{"compound": "product complex (PC) for the ligand exchange HfH2F2(g) + SiH4(g) → HfH3F(g) + SiH3F(g)", "system": "spin multiplicity 1", "method": "ωB97X-D3(BJ)", "hafnium–fluorine distance for the bond that the reaction cleaves [Å]": 2.31, "MBO(Hf–F) for the bond broken during the reaction": 0.22, "silicon–hydrogen distance for the bond that the reaction cleaves [Å]": 2.62, "MBO(Si–H) for the bond broken during the reaction": 0.07, "r_Hf–H (bond formed during the reaction) [Å]": 1.88, "Hf–H Mayer BO (bond made in the reaction)": 0.88}